Calculated properties

Q: What does r²SCAN+rVV10 give for potassium tetrabromomercurate in Pbam?
A: The magnetization M is 0.00 μ_B/atom.

Q: What does r²SCAN give for terbium sesquioxide in P6_3/mmc (remark: 4f moments left out)?
A: The magnetization M is 0.00 μ_B/atom.

Q: What does r²SCAN give for LiOsGe in Pnma?
A: The magnetization M is 0.00 μ_B/atom.

Task: estimate the r²SCAN+rVV10 result for RbMgBr3 in P63/mmc.
Answer: magnetization M 0.00 μ_B/atom

Q: What does PBE give for KGdZnS3 in Cmcm?
A: The magnetization M is 0.00 μ_B/atom.

Task: estimate the PBE result for MnFeGe in P-3m1.
Answer: magnetization M 0.36 μ_B/atom

Q: What does PBE give for titanium(III) chloride in Cmcm?
A: The magnetization M is 0.00 μ_B/atom.

Q: What does r²SCAN give for CaPbCr2O6 in Imm2?
A: The magnetization M is 0.00 μ_B/atom.